Formula  Case  Functional  Remark  ECN of Ho  Mean interatomic distance from Ho to its bonded neighbors [angstrom]  ECN of Hf  Mean interatomic distance from Hf to its bonded neighbors [angstrom]  ECN of O  Mean interatomic distance from O to its bonded neighbors [angstrom]
polar Pca2₁ phase of HfO2 with 18.8 cat.% Ho and compensating vacancies on 4.69% of O sites  unstressed, disorder represented by a single Hf26Ho6O61 quasirandom cell  r2SCAN+rVV10  the polar phase is strongly distorted  7.0  2.301  6.5  2.126  3.4  2.149